Simulation summary

a-SiO2 with an OH site density of 4.1 sites/nm², reaction [C11H19O2]* + Hf(NMe2)4 → NMe2* + [C11H19O2]Hf(NMe2)3* (Hf(NMe2)4 = tetrakis(dimethylamido)hafnium) at a full inhibitor layer of 2,2,6,6-tetramethyl-3,5-heptanedione (enol) (bound by Hthd + OH* → C11H19O2* + H2O; 1.4 per nm²), less one molecule per cell,, slab cell with a surface area of 1.45 nm²
functional: HSE06-D3(BJ)//r²SCAN+rVV10
remark: not checked against measurements; from a constrained structure, not a true saddle; one patch of a glass that a learned potential made; the slab has a lower form
ΔE‡ relative to the separated reactants: 1.07 eV
reaction barrier from the adsorbed state: 2.23 eV